Simulation summary

tetragonal La2Ir4ZnSb3 (No. 115) by r2SCAN (remark: metallic, and in good metals electrons carry most of the heat) => bulk over shear modulus 3.02, longitudinal sound speed 4.22 km/s, transverse sound speed 2.02 km/s, mean sound speed 2.27 km/s, Debye temperature 246 K, minimum lattice thermal conductivity 0.61 W/(m K)
monoclinic Au4Zn2Sn3 (No. 12) by r2SCAN => absorption of a small sphere in water (400 to 700 nm) 10 μm²/μm³, absorption of a small sphere in water (700 to 1350 nm) 2.5 μm²/μm³
tetragonal CaNiAsN (No. 129) by r2SCAN => bulk modulus 113 GPa
orthorhombic Ag2Al (No. 62) by r2SCAN => interband ε2 (3 eV) 8.9, interband ε2 (5 eV) 3.9
hexagonal Ho2OSeF2 (No. 176) by r2SCAN => mean electron effective mass 3.30 m_e
trigonal Ho2O2(CN2) (No. 164) by r2SCAN => electrons per atom (filled shells, Ho 5d) 1.2, band centre from the valence band top (filled shells, Ho 5d) -2.96 eV, electrons per atom (filled shells, C 2p) 1.9, band centre from the valence band top (filled shells, C 2p) -4.57 eV, electrons per atom (filled shells, O 2p) 4.9, band centre from the valence band top (filled shells, O 2p) -2.17 eV
trigonal Ba2ZnCoO2Te2 (No. 156) by r2SCAN+rVV10 shifted to the HSE06 gap => refractive index at long wavelengths 2.26, electronic permittivity 5.12, refractive index at 589 nm 2.39, birefringence at long wavelengths 0.195, birefringence at 589 nm 0.276, onset of direct absorption at 1 per μm 2.82 eV
Ca8P5Br (I-4) by r2SCAN => hole mass (in the ab plane) 0.71 m_e, hole mass (along c) 1.0 m_e